The (100) face of PbCa2 (Pnma) (slab thickness = 7.4 Å) was studied in vdW-DF2 (remark: doubtful: it includes the strain energy of another functional's geometry), where its surface energy equals 0.5 J/m².
Within HSE, the (010) face of CuScBaSe3 (P2_1/m) (slab thickness = 4.0 Å) is found to have a surface energy of 0.4 J/m².